CoRhAs₂(010) surface (space group P2₁/m), 7.0 Å thick / PBEsol+DMFT / long-time d-shell moment in the paramagnet (maximum over sites): 0.188 μ_B / largest equal-time local magnetic moment of any d shell: 1.431 μ_B / quasiparticle mass renormalisation: 1.250
KN2O2SF5 (space group P21/m), Cl substituting for S, 1 in 4 / PET-OMat-S+D3(BJ) (machine-learned potential) (remark: doubtful: it relaxed to a cell whose proportions differ from the given one's by over 8%) / energy of substitution: 6.53 eV
Hf₂TaS₃Te₃ (space group Cm) / rMS-RPBEl (remark: doubtful: it includes the strain energy of another functional's geometry) / formation energy per atom: -0.96 eV/atom
NbVSb₄ (space group Cm), tantalum substitutional on niobium (Ta_Nb), substitution level 1/6 / optB88-vdW / average DOS within approximately ±0.4 eV of the Fermi level: 0.352 states/eV per atom